According to MACE-MPA-0 (machine-learned potential), MnZnSn$_{2}$O$_{6}$ (No. 146) has a bulk modulus of 145 GPa.
At the PET-MAD-S 1.6 (machine-learned potential) level, Cd5Cu (P-3m1) shows a bulk modulus of 52 GPa.
At the DFT-PBEsol level, AgAl$_{5}$ (No. 47) shows a bulk modulus of 88 GPa.
At the PET-OMAD-S (machine-learned potential) level, Sc2GaN3 (P21/m) shows a bulk modulus of 208 GPa.
At the DFT-PBEsol level, CuCdInS$_{3}$ (No. 8) shows a bulk modulus of 70 GPa.
At the DFT-PBEsol level, Rb2CaBrClI2 (Immm) shows a bulk modulus of 16 GPa.
According to DFT-PBEsol, Cs3RbMg4Bi4 (I4mm) has a bulk modulus of 18 GPa.
At the LC-ωPBE level, Ca$_{2}$InIO$_{6}$ (No. 146) shows a bulk modulus of 78 GPa.
According to DFT-r2SCAN, MgSnO3 (R32) has a bulk modulus of 169 GPa.
According to PET-OMAD-S (machine-learned potential), RhRuAl$_{2}$ (No. 225) has a bulk modulus of 197 GPa.
At the PET-MAD-S 1.6+D3(BJ) (machine-learned potential) level, RbCaH$_{2}$F (No. 123) shows a bulk modulus of 33 GPa.
According to SevenNet-0 (machine-learned potential), PbMoF$_{6}$ (No. 148) has a bulk modulus of 8 GPa.
According to DFT-PBEsol, AgCuZnGeS4 (I-4) has a bulk modulus of 78 GPa.
According to DFT-PBEsol, niobium tetratelluride (NbTe$_{4}$) (No. 124) has a bulk modulus of 39 GPa.
According to MACE-MPA-0 (machine-learned potential), MoPd$_{2}$Zn (No. 139) has a bulk modulus of 163 GPa.
At the PET-OMat-S (machine-learned potential) level, BaNi2Cd (R-3m) shows a bulk modulus of 53 GPa.
At the PET-OMat-S (machine-learned potential) level, MgBeSn$_{2}$P$_{2}$As$_{2}$ (No. 1) shows a bulk modulus of 57 GPa.
According to PET-OMat-S (machine-learned potential), HfZr2Ti3N6 (C2/m) has a bulk modulus of 249 GPa.
At the DFT-PBEsol level, CoPdZn$_{10}$ (No. 12) shows a bulk modulus of 122 GPa.
According to DFT-r2SCAN, LuGeS (P4/nmm) has a bulk modulus of 91 GPa.
At the DFT-PBEsol level, LaPd$_{4}$Au (No. 65) shows a bulk modulus of 147 GPa.
At the rev-vdW-DF2 level, TlTeS (No. 1) shows a bulk modulus of 19 GPa.
At the DFT-PBEsol level, Pd$_{2}$CdZn$_{6}$ (No. 189) shows a bulk modulus of 111 GPa.
At the DFT-HSE06 level, SrScPd$_{2}$Al (No. 119) shows a bulk modulus of 69 GPa.
At the rVV10 level, Mg$_{3}$Te$_{2}$S (No. 8) shows a bulk modulus of 22 GPa.
According to DFT-HSE06, CdB$_{2}$TiO$_{6}$ (No. 148) has a bulk modulus of 151 GPa.
At the DFT-HSE06 level, CaSiF6 (Fm-3m) shows a bulk modulus of 67 GPa.
At the DFT-PBEsol level, Cu3AgBr4 (P-43m) shows a bulk modulus of 49 GPa.
According to DFT-r2SCAN, rock salt magnesia has a bulk modulus of 171 GPa. As measured, MgO (Fm-3m) has a bulk modulus of 163 GPa (periclase, adiabatic).
At the DFT-PBEsol level, HfZr$_{3}$P$_{2}$ (No. 107) shows a bulk modulus of 149 GPa.
According to PET-OMAD-S (machine-learned potential), Pt3B (P6322) has a bulk modulus of 241 GPa.
At the DFT-PBEsol level, NiGaSb (R-3m) shows a bulk modulus of 105 GPa.